When Nb on Hf's site next to Sn on Hf's site in monoclinic HfO2 [P21/c] (in its lowest form at each charge) is calculated with HSE06 (remark: the supercell may bias an open shell's anisotropy; its two charges lie on unlike sites or axes; not checked against measurements), the CTL (+1/0) referenced to the valence band edge, cell volume changed hydrostatically by -1.5% is 3.818 eV, the CTL (+1/0) referenced to the valence band edge, cell volume changed hydrostatically by +1.5% is 3.761 eV, the ε(+1/0) − E_VBM at -2% biaxial (001) strain is 3.979 eV, the ε(+1/0) − E_VBM at +2% biaxial (001) strain is 3.650 eV, the (+1/0) charge transition level above the VBM at -1% strain under uniaxial stress along [100] is 3.827 eV and the (+1/0) charge transition level above the VBM at +1% strain under uniaxial stress along [100] is 3.728 eV.
When the reaction Ti(N(CH3)2)3(Cp)* → Ti(cyclo[CCHCHCHCH])(N(CH3)2)3* + H* on Si-terminated C54-TiSi2(111) precovered with 7.7 CH3 per nm² (1.82 nm² cell) is calculated with rev-vdW-DF2 (remark: the barrier may be too high, as the path starts above the reactants' lowest state; the surface itself rearranges; the layer rearranges into a higher form than its reference, and a lower one may exist), the carbon-hydrogen distance in the activated complex (bond being broken) is 1.65 angstrom, the magnitude of the TS imaginary frequency with the slab atoms held fixed is 814 cm⁻¹, the net atomic Bader charges summed over the adsorbate in the transition state is -0.78 e and the E_ZPE(TS) − E_ZPE(IS) is -0.11 eV.